Calculated properties

Within r2SCAN+rVV10, TiSe₃ (P2₁/m) is found to have a heat of formation of -0.97 eV/atom.

TiTaRu₂ (Fm-3m) was studied in PBEsol, where its heat of formation equals -0.53 eV/atom.

Within HSE06+D3, PbSb₃OSe₃SF (C2/m) is found to have a heat of formation of -0.78 eV/atom.

Within r²SCAN, KTiSb (P4/nmm) is found to have a heat of formation of -0.54 eV/atom.

Co₃Mn₇O₁₁ (P1) was studied in r2SCAN+U, where its heat of formation equals -1.75 eV/atom.

Cu₃Co₂AlO₆ (C2/m) was studied in r2SCAN+U, where its heat of formation equals -1.50 eV/atom.

type-a KCuF₃ was studied in HSE06, where its heat of formation equals -2.32 eV/atom.

Cu₁₃Mg₆Co₃InSb₃O₂₆ (R3) was studied in r2SCAN+U, where its heat of formation equals -1.53 eV/atom.

AgGaOS (P2₁/c) was studied in r²SCAN, where its heat of formation equals -1.01 eV/atom.

K₂ZnTe₂ (Ibam) was studied in r²SCAN, where its heat of formation equals -1.05 eV/atom.

Li4Cu2Te3 (P-3m1) was studied in r2SCAN+D4, where its heat of formation equals -0.73 eV/atom.

GeBr₂ (R-3m) was studied in r²SCAN, where its heat of formation equals -0.55 eV/atom.

Within r2SCAN+U, Ag2TiO3 (P63/mcm) is found to have a heat of formation of -1.74 eV/atom.

Ti₂PTe₂ (R-3m) was studied in r2SCAN+rVV10, where its heat of formation equals -1.04 eV/atom.

PbCu₂O₃ (Pmmn) was studied in r2SCAN+U+rVV10, where its heat of formation equals -0.87 eV/atom.

Within r2SCAN+rVV10, Sm₁₁Ni₄In₉ (Cmmm) is found to have a heat of formation of -0.61 eV/atom.

CdGa2SnSb4 (I-4) was studied in r2SCAN+rVV10, where its heat of formation equals -0.12 eV/atom.

Zr4B6Se (P-6m2) was studied in r²SCAN, where its heat of formation equals -1.10 eV/atom.

HfV₂O₇ (R-3) was studied in r2SCAN+U+rVV10, where its heat of formation equals -2.76 eV/atom.

Within r²SCAN, Sc2PdSi3 (Pmmn) is found to have a heat of formation of -0.77 eV/atom.

Sc4Zr5 (P6/mmm) was studied in r²SCAN, where its heat of formation equals 0.01 eV/atom.

Rb₂PbO₃ (C2/m) was studied in r²SCAN, where its heat of formation equals -1.29 eV/atom.

Within r²SCAN, Na4PtIn (P63/mmc) is found to have a heat of formation of -0.20 eV/atom.

MgSc₃S₄ (Pm-3m) was studied in r²SCAN, where its heat of formation equals -1.94 eV/atom.

LuGeAsTe₄ (Pnma) was studied in r²SCAN, where its heat of formation equals -0.53 eV/atom.

Within r²SCAN, Ag₃Zn₂In (P-3m1) is found to have a heat of formation of 0.00 eV/atom.

Within r²SCAN, LiYMg₈ (P3m1) is found to have a heat of formation of 0.03 eV/atom.

MoSiO₄ (Cc) was studied in r2SCAN+U, where its heat of formation equals -2.41 eV/atom.

Within r²SCAN, Li₄TaNb₃O₁₂ (R3) is found to have a heat of formation of -2.83 eV/atom.

Within r2SCAN+rVV10, PbPtSe₃ (Pnma) is found to have a heat of formation of -0.48 eV/atom.

Within r2SCAN+rVV10, GaAlN₂ (Pmc2₁) is found to have a heat of formation of -1.19 eV/atom.

Within vdW-DF3-opt2, Na4Bi2O (P2/m) is found to have a heat of formation of -0.73 eV/atom.